Calculated properties

Within DFT-HSE06, InGaSbBi [No. 24] (remark: doubtful: it includes the strain energy of another functional's geometry) is found to have a mixing enthalpy with respect to I4̄2d In₂SbBi and I4̄2d Ga₂SbBi of 15.32 meV atom⁻¹.